## GaN (wurtzite), In content 8.33% of cation sites, (0001) film, +2% biaxial strain, Ga44In4N48 SQS cell, homogeneous polarization switching via the h-BN-like structure
r2SCAN results
remark: the same calculation in r2SCAN+rVV10 missed its lab check; real films switch at far lower fields
intrinsic switching field from the maximum slope of the energy path, forward: 37.9 MV/cm
theoretical intrinsic coercivity from the steepest slope of the polarization-reversal path, backward: 37.9 MV/cm